Relaxed structures from a DFT study of Mn on In's site at the P core of the 90° Shockley partial in InP (F-43m)

They can include metastable forms and reference structures, such as a clean host or a free molecule. Learned potentials proposed many of the starting structures, and made any amorphous part.

The defect in the dipole's cell (In287MnP288, charge -1, net moment 5 μB), relaxed in r2SCAN:
576
Lattice="20.4103 -20.5032 0.021 22.9027 20.5032 -0.0398 0 0 16.707" pbc="T T T"
P 16.276 -14.101 0.014
In 18.693 -13.246 0.012
P 11.418 -10.671 0.024
P 18.673 -10.681 0.006
P 21.137 -7.265 0.002
P 28.302 -7.268 0
In 8.951 -6.366 0.017
In 23.546 -6.401 -0.001
In 30.703 -6.433 0.022
P 30.781 -3.869 0.006
P 37.683 -3.915 0.012
P 8.851 -3.811 0.016
P 23.696 -3.839 -0.006
In 3.959 -2.977 0.008
In 18.931 -2.987 -0.004
In 1.094 0.425 0.011
In 8.182 0.406 0.035
P 36.872 2.926 0.002
P 22.074 2.99 -0.012
In 39.284 3.835 -0.015
In 17.378 3.901 -0.006
In 24.492 3.865 -0.015
P 17.442 6.445 0.003
P 24.601 6.421 -0.007
P 31.886 6.358 0.039
In 34.314 7.244 0.002
In 19.832 7.286 -0.006
In 27.023 7.266 0
P 12.648 9.791 -0.015
P 19.84 9.836 0.003
P 27.054 9.827 -0.006
In 15.042 10.631 0.031
In 22.236 10.697 -0.01
In 29.474 10.684 0.009
P 29.44 13.247 -0.014
P 22.18 13.253 -0.014
In 17.388 14.044 0.002
In 24.584 14.107 -0.02
P 24.452 16.662 -0.036
In 19.632 17.501 -0.025
P 3.525 -0.44 0.069
In 31.879 3.776 0.118
P 15.005 13.178 0.086
In 14.545 0.593 0.195
In 33.184 -3.084 0.28
P 33.923 -0.624 0.881
In 12.054 0.595 1.462
P 35.954 -0.565 1.807
P 12.754 -3.718 1.929
In 12.673 -6.298 2.031
P 30.049 -0.498 2.004
In 25.394 0.445 1.989
P 11.425 3.039 2.012
In 6.752 3.895 2.032
In 13.787 3.942 2.046
In 9.064 7.281 2.029
P 17.611 -17.518 2.106
In 20.014 -16.659 2.102
P 19.908 -14.101 2.096
P 27.081 -14.061 2.067
In 15.026 -13.274 2.106
In 22.312 -13.247 2.093
P 15.036 -10.69 2.095
P 22.284 -10.688 2.089
P 29.449 -10.68 2.076
In 31.86 -9.895 2.087
In 10.217 -9.764 2.117
In 17.462 -9.829 2.097
In 24.682 -9.824 2.088
P 31.849 -7.358 2.091
P 17.518 -7.26 2.1
P 24.72 -7.268 2.085
P 10.232 -7.176 2.103
In 19.944 -6.406 2.093
In 27.121 -6.423 2.084
P 27.228 -3.865 2.073
P 5.221 -3.815 2.108
P 20.101 -3.845 2.096
In 36.515 -3.067 2.113
In 22.526 -2.968 2.079
In 29.626 -3.038 2.091
In 7.644 -2.913 2.142
In 15.281 -2.928 2.058
P 15.908 -0.441 2.116
P 22.951 -0.427 2.056
In 4.777 0.429 2.133
In 18.28 0.425 2.106
In 40.812 0.426 2.093
P 4.389 2.976 2.072
P 18.508 2.983 2.081
P 25.712 2.993 2.061
In 35.58 3.694 2.128
In 28.17 3.823 2.071
In 20.901 3.855 2.081
P 35.509 6.306 2.074
P 21.006 6.412 2.084
P 28.246 6.392 2.081
P 13.841 6.476 2.08
In 30.683 7.236 2.134
In 16.245 7.266 2.092
In 23.406 7.282 2.083
P 16.245 9.81 2.114
P 23.436 9.84 2.082
P 30.707 9.82 2.097
In 18.634 10.67 2.093
In 25.847 10.7 2.082
P 18.581 13.22 2.096
P 25.81 13.26 2.072
In 20.965 14.095 2.078
In 28.226 14.128 2.078
P 20.831 16.645 2.064
In 23.216 17.515 2.052
P 22.827 20.057 2.05
In 34.23 -6.525 2.221
P 7.234 -0.376 2.253
P 33.043 2.884 2.25
P 34.177 -3.991 2.4
In 32.364 0.414 2.633
P 12.32 -0.418 3.854
In 28.837 0.429 4.037
Mn 37.087 0.403 3.952
In 11.643 -2.883 4.088
P 26.45 -0.439 4.129
P 39.479 -0.432 4.076
P 14.924 2.973 4.119
P 7.874 3.105 4.143
In 39.223 3.804 4.136
In 10.265 3.939 4.111
P 10.256 6.481 4.119
P 24.434 16.649 4.144
In 19.636 17.572 4.135
P 21.224 -17.523 4.184
In 23.62 -16.664 4.185
P 16.269 -14.123 4.183
P 23.504 -14.109 4.18
In 18.684 -13.26 4.181
In 25.898 -13.253 4.172
P 11.421 -10.68 4.196
P 18.674 -10.695 4.179
P 25.854 -10.7 4.174
In 28.25 -9.872 4.168
In 13.835 -9.77 4.173
In 21.086 -9.837 4.177
P 21.14 -7.276 4.175
P 28.25 -7.33 4.173
P 13.861 -7.183 4.152
In 30.663 -6.59 4.185
In 16.312 -6.366 4.183
In 23.544 -6.405 4.171
In 9.03 -6.236 4.195
P 30.646 -4.068 4.162
P 37.703 -3.886 4.203
P 16.433 -3.802 4.19
P 23.689 -3.848 4.166
P 9.065 -3.629 4.2
In 3.933 -2.989 4.186
In 18.9 -2.966 4.178
In 26.095 -2.986 4.16
P 3.534 -0.447 4.176
P 19.365 -0.434 4.233
In 1.123 0.426 4.154
In 14.716 0.4 4.193
In 21.795 0.437 4.175
P 29.362 2.948 4.182
P 36.836 2.852 4.168
P 22.089 2.989 4.164
In 17.312 3.832 4.161
In 24.508 3.857 4.153
P 31.884 6.346 4.243
P 17.408 6.39 4.179
P 24.618 6.42 4.164
In 34.318 7.232 4.165
In 12.653 7.291 4.168
In 19.803 7.253 4.171
In 27.038 7.281 4.165
P 12.642 9.83 4.173
P 19.826 9.808 4.175
P 27.081 9.85 4.165
In 15.05 10.622 4.21
In 22.221 10.681 4.17
In 29.504 10.733 4.175
P 22.172 13.236 4.163
P 29.509 13.315 4.16
In 17.39 14.072 4.185
In 24.572 14.097 4.158
In 31.866 3.761 4.337
P 15.028 13.158 4.261
In 8.357 0.586 4.382
In 32.935 -3.118 4.476
P 32.266 -0.63 5.115
In 10.843 0.588 5.651
P 30.188 -0.63 5.943
P 36.185 -0.439 6.049
In 40.793 0.415 6.113
In 29.592 -3.123 6.236
In 25.363 0.46 6.245
P 11.431 3.037 6.175
In 20.891 3.842 6.248
In 35.662 3.832 6.238
In 13.821 3.858 6.222
In 28.135 3.854 6.243
P 13.835 6.415 6.237
In 9.066 7.277 6.22
P 25.801 13.243 6.244
In 20.967 14.102 6.247
In 28.215 14.106 6.242
P 20.828 16.655 6.221
In 23.214 17.526 6.229
P 22.841 20.073 6.199
P 17.592 -17.526 6.256
In 20.002 -16.671 6.266
P 19.899 -14.109 6.271
P 27.082 -14.066 6.274
In 22.305 -13.256 6.269
In 15.069 -13.228 6.265
P 15.052 -10.658 6.258
P 22.276 -10.695 6.268
P 29.452 -10.678 6.259
In 31.856 -9.871 6.287
In 10.22 -9.768 6.282
In 17.478 -9.818 6.264
In 24.674 -9.831 6.259
P 17.53 -7.257 6.257
P 24.708 -7.276 6.262
P 31.851 -7.331 6.296
P 10.232 -7.179 6.28
In 19.954 -6.406 6.261
In 27.111 -6.449 6.263
In 12.672 -6.3 6.265
P 27.197 -3.895 6.259
P 5.2 -3.845 6.265
P 20.107 -3.849 6.255
P 12.742 -3.715 6.27
In 22.531 -2.976 6.256
In 36.509 -2.975 6.264
In 7.611 -2.92 6.266
In 15.249 -2.912 6.3
P 6.989 -0.433 6.316
P 22.957 -0.438 6.261
In 4.618 0.423 6.299
In 18.122 0.431 6.307
P 4.38 2.982 6.259
P 18.485 2.977 6.254
P 25.693 3.005 6.253
In 6.753 3.886 6.258
P 21 6.402 6.257
P 28.236 6.415 6.262
P 35.555 6.4 6.257
In 16.229 7.248 6.269
In 23.404 7.269 6.25
In 30.671 7.263 6.305
P 16.241 9.796 6.295
P 23.433 9.828 6.255
P 30.703 9.839 6.271
In 18.632 10.657 6.263
In 25.845 10.684 6.252
P 18.588 13.205 6.26
In 34.243 -6.51 6.362
P 15.661 -0.376 6.416
P 33.232 2.931 6.428
P 34.205 -3.968 6.475
In 33.909 0.45 6.784
P 10.573 -0.436 8.029
In 37.352 0.392 8.135
In 29.141 0.436 8.183
In 25.891 -13.203 8.347
P 25.873 -10.653 8.349
In 28.277 -9.819 8.345
P 13.895 -7.23 8.329
P 37.685 -3.918 8.337
P 16.486 -3.842 8.345
P 23.698 -3.838 8.347
In 18.931 -2.986 8.35
In 26.106 -2.959 8.339
In 11.27 -2.904 8.261
P 19.366 -0.452 8.344
P 39.748 -0.451 8.277
P 26.649 -0.432 8.257
In 21.77 0.442 8.328
P 36.872 2.933 8.338
P 7.932 2.982 8.324
P 22.074 2.991 8.342
P 29.398 2.977 8.309
P 15.002 3.106 8.334
In 39.286 3.839 8.318
In 10.292 3.894 8.275
In 17.378 3.901 8.347
In 24.491 3.866 8.339
P 10.254 6.441 8.301
P 24.601 6.421 8.346
In 34.311 7.248 8.345
In 12.655 7.25 8.324
In 19.832 7.286 8.347
P 12.648 9.792 8.337
P 27.054 9.828 8.348
In 22.236 10.697 8.343
P 29.44 13.247 8.34
P 22.18 13.253 8.337
In 17.389 14.042 8.342
In 24.584 14.107 8.333
P 24.452 16.662 8.316
In 19.633 17.5 8.318
P 21.213 -17.522 8.357
In 23.608 -16.661 8.362
P 16.277 -14.098 8.361
P 23.509 -14.1 8.357
In 18.695 -13.244 8.36
P 11.417 -10.669 8.378
P 18.674 -10.68 8.358
In 13.843 -9.802 8.353
In 21.088 -9.826 8.356
P 21.138 -7.264 8.355
P 28.306 -7.264 8.353
In 8.951 -6.366 8.371
In 16.335 -6.397 8.35
In 23.547 -6.4 8.352
In 30.707 -6.428 8.373
P 30.789 -3.863 8.359
P 8.851 -3.811 8.37
In 3.96 -2.977 8.361
P 3.529 -0.44 8.422
In 1.1 0.425 8.354
In 8.182 0.406 8.389
P 17.442 6.445 8.356
P 31.886 6.356 8.392
In 27.023 7.266 8.352
P 19.84 9.836 8.354
In 15.042 10.633 8.382
In 29.474 10.684 8.361
P 15.006 13.179 8.436
In 14.545 0.593 8.548
In 31.882 3.772 8.455
In 33.195 -3.076 8.63
P 33.943 -0.608 9.243
In 12.054 0.595 9.815
P 36.011 -0.625 10.09
P 12.754 -3.718 10.283
In 25.394 0.446 10.34
P 17.62 -17.508 10.444
In 20.029 -16.653 10.449
P 19.91 -14.096 10.447
P 27.081 -14.061 10.42
In 22.315 -13.244 10.445
P 15.036 -10.689 10.448
P 22.285 -10.685 10.441
P 29.448 -10.68 10.429
In 31.859 -9.898 10.439
In 17.463 -9.827 10.448
In 24.684 -9.823 10.441
P 31.846 -7.36 10.444
P 24.722 -7.266 10.438
In 19.944 -6.406 10.445
In 27.122 -6.422 10.436
In 12.673 -6.298 10.384
P 27.23 -3.863 10.426
P 20.101 -3.844 10.449
In 36.52 -3.136 10.449
In 22.526 -2.967 10.431
In 29.628 -3.038 10.442
In 15.281 -2.928 10.412
P 30.055 -0.497 10.355
P 22.951 -0.427 10.409
In 40.84 0.445 10.39
P 4.389 2.977 10.425
P 11.425 3.039 10.366
P 18.508 2.983 10.435
P 25.712 2.993 10.414
In 35.553 3.715 10.425
In 28.17 3.824 10.422
In 6.752 3.895 10.386
In 13.787 3.942 10.399
In 20.9 3.856 10.435
P 35.507 6.316 10.424
P 21.005 6.413 10.438
P 28.245 6.392 10.434
P 13.841 6.476 10.433
In 9.063 7.281 10.382
In 16.245 7.266 10.444
In 23.406 7.282 10.437
P 23.436 9.841 10.435
P 30.707 9.82 10.45
In 18.634 10.669 10.444
In 25.847 10.7 10.435
P 18.581 13.22 10.443
P 25.81 13.261 10.426
In 20.968 14.09 10.428
In 28.226 14.128 10.431
P 20.833 16.644 10.41
In 23.219 17.512 10.403
P 22.838 20.058 10.403
In 15.031 -13.272 10.45
In 10.217 -9.764 10.47
P 17.518 -7.259 10.453
P 10.232 -7.176 10.457
P 5.221 -3.815 10.462
In 7.644 -2.913 10.496
P 15.908 -0.441 10.47
In 4.778 0.43 10.487
In 18.28 0.426 10.459
In 30.682 7.237 10.483
P 16.245 9.81 10.465
In 34.227 -6.534 10.571
P 7.234 -0.375 10.608
P 33.037 2.884 10.602
P 34.169 -3.998 10.753
In 32.365 0.411 10.993
P 12.319 -0.418 12.207
In 37.081 0.424 12.346
In 11.643 -2.883 12.442
P 39.563 -0.436 12.414
In 28.836 0.429 12.387
P 21.225 -17.519 12.537
In 23.624 -16.663 12.539
P 16.274 -14.107 12.536
P 23.504 -14.107 12.534
In 18.694 -13.252 12.534
In 25.898 -13.253 12.526
P 18.676 -10.689 12.532
P 25.853 -10.7 12.527
In 28.25 -9.873 12.522
In 13.835 -9.771 12.528
In 21.089 -9.834 12.53
P 21.14 -7.274 12.528
P 28.249 -7.331 12.526
P 13.861 -7.184 12.506
In 30.662 -6.592 12.538
In 16.312 -6.367 12.537
In 23.545 -6.404 12.524
In 9.03 -6.237 12.549
P 30.644 -4.069 12.516
P 16.433 -3.802 12.543
P 23.689 -3.847 12.518
In 3.934 -2.989 12.54
In 18.9 -2.966 12.531
In 26.095 -2.985 12.512
P 3.533 -0.447 12.531
P 26.45 -0.439 12.48
In 1.126 0.432 12.509
In 14.716 0.4 12.546
In 21.795 0.437 12.528
P 29.361 2.948 12.535
P 14.924 2.973 12.473
P 22.089 2.989 12.517
P 36.846 2.969 12.504
P 7.874 3.105 12.496
In 17.312 3.832 12.515
In 39.286 3.833 12.487
In 10.264 3.938 12.465
In 24.508 3.857 12.506
P 17.408 6.391 12.532
P 24.618 6.42 12.517
P 10.256 6.481 12.472
In 34.314 7.233 12.52
In 12.653 7.289 12.521
In 19.802 7.254 12.525
In 27.038 7.281 12.519
P 12.641 9.828 12.526
P 19.825 9.81 12.53
P 27.081 9.85 12.518
In 22.221 10.681 12.524
In 29.504 10.733 12.529
P 22.171 13.237 12.517
P 29.509 13.315 12.513
In 17.393 14.049 12.54
In 24.573 14.096 12.512
P 24.434 16.65 12.497
In 19.634 17.528 12.488
P 11.421 -10.681 12.55
P 37.699 -3.901 12.557
P 9.065 -3.63 12.554
P 19.365 -0.434 12.587
P 31.881 6.351 12.597
In 15.05 10.616 12.562
P 15.026 13.154 12.614
In 8.357 0.586 12.737
In 31.859 3.769 12.686
In 32.933 -3.125 12.834
P 32.255 -0.636 13.47
In 10.843 0.588 14.005
P 30.178 -0.633 14.298
P 36.128 -0.498 14.497
In 40.803 0.43 14.516
P 11.431 3.037 14.528
P 17.596 -17.518 14.621
In 20.012 -16.666 14.625
P 19.899 -14.106 14.626
P 27.08 -14.067 14.628
In 22.306 -13.255 14.624
In 15.072 -13.23 14.628
P 15.052 -10.66 14.612
P 22.276 -10.694 14.622
P 29.449 -10.681 14.613
In 31.853 -9.877 14.641
In 10.22 -9.769 14.638
In 17.478 -9.818 14.619
In 24.674 -9.832 14.613
P 17.53 -7.257 14.611
P 24.707 -7.277 14.616
P 10.232 -7.18 14.634
In 27.109 -6.451 14.617
In 19.954 -6.406 14.615
In 12.672 -6.3 14.618
P 27.192 -3.897 14.612
P 5.2 -3.845 14.619
P 20.107 -3.85 14.608
P 12.742 -3.715 14.623
In 29.587 -3.127 14.59
In 22.53 -2.977 14.609
In 36.507 -3.042 14.634
In 7.611 -2.92 14.62
P 22.956 -0.438 14.614
In 25.363 0.46 14.597
P 4.378 2.982 14.614
P 18.485 2.978 14.608
P 25.693 3.005 14.606
In 20.891 3.842 14.601
In 35.643 3.836 14.644
In 6.752 3.885 14.612
In 13.821 3.858 14.576
In 28.135 3.854 14.598
P 13.835 6.414 14.591
P 21 6.403 14.61
P 28.235 6.415 14.616
P 35.556 6.4 14.611
In 16.23 7.248 14.623
In 9.064 7.275 14.574
In 23.404 7.268 14.604
P 16.241 9.796 14.649
P 23.433 9.828 14.609
P 30.702 9.84 14.625
In 18.632 10.656 14.62
In 25.845 10.684 14.606
P 18.587 13.206 14.623
P 25.801 13.243 14.598
In 20.968 14.099 14.603
In 28.215 14.106 14.595
P 20.828 16.655 14.583
In 23.216 17.524 14.584
P 22.841 20.073 14.552
P 31.844 -7.338 14.651
In 34.237 -6.528 14.718
In 15.249 -2.913 14.654
P 6.988 -0.433 14.67
In 4.617 0.423 14.655
In 18.123 0.431 14.66
In 30.669 7.265 14.662
P 34.19 -3.988 14.832
P 15.661 -0.376 14.77
P 33.219 2.936 14.783
In 33.843 0.455 15.171
P 10.573 -0.436 16.382
In 29.135 0.434 16.543
In 11.27 -2.904 16.614
P 26.645 -0.433 16.611
In 37.335 0.377 16.573
In 10.292 3.893 16.628
P 21.211 -17.522 16.717
In 23.607 -16.662 16.718
P 23.507 -14.101 16.712
In 25.89 -13.205 16.701
P 25.871 -10.655 16.703
In 13.843 -9.803 16.709
In 21.087 -9.827 16.71
In 28.275 -9.822 16.699
P 13.895 -7.231 16.682
In 16.335 -6.397 16.704
P 16.486 -3.843 16.699
In 26.104 -2.96 16.694
P 19.367 -0.452 16.697
P 39.738 -0.45 16.651
In 21.77 0.441 16.682
P 7.932 2.982 16.678
P 29.397 2.976 16.663
P 15.002 3.106 16.688
P 10.254 6.441 16.654
In 12.655 7.25 16.679
